Simulation summary

Task: estimate the r²SCAN+rVV10 result for the etch step (*O)2SiF2 + PF3(g) → (*O)SiF3 + *OPF2 (PF3 breaking the Si-O back bond; once the site has reacted with 1 HF) on a-SiO2 (4.1 OH/nm²) (at the Si that starts bonded to F at 1.57, F at 1.58, O at 1.60 and O at 1.61 Å, whose 1.61 Å bond breaks, 1.45 nm² cell) (remark: one patch of a glass that a learned potential made; one site of one small amorphous model; the surface is metastable, as it has a lower form; so low a frequency is only rough).
Answer: TS imaginary frequency (lower bound) 173 cm^-1